crystal, symmetry, system, method, result
CoAuCu2Sn4, P3m1, -, r2SCAN meta-GGA, electronic DOS in a window of about ±0.2 eV centered on the Fermi energy 0.378 states/eV per atom
AlNiCo, I4mm, -1.5% uniaxial deformation along [110], DFT (PBE), electronic DOS in a window of about ±0.2 eV centered on the Fermi energy 1.440 states/eV per atom; average Fermi velocity 1.780 10⁵ m/s; spin polarization around the Fermi energy -58.98 %; largest atomic spin magnetic moment 0.757 Bohr magnetons; E(ε) − E(0) 0.887 meV/atom; applied uniaxial stress (σ > 0 for tension) -0.344 GPa